ordered Sr3Al0.5Ga0.5O [No. 225] / r2SCAN / mass per unit volume 3.993 g cm⁻³ / average distance from each atom to its closest neighbor 2.785 Å / lattice parameter a 10.29 Å / mean separation ⟨d⟩ between gallium and its 12 closest neighbors 3.637 Å / mean separation ⟨d⟩ between aluminum and its 12 closest neighbors 3.637 Å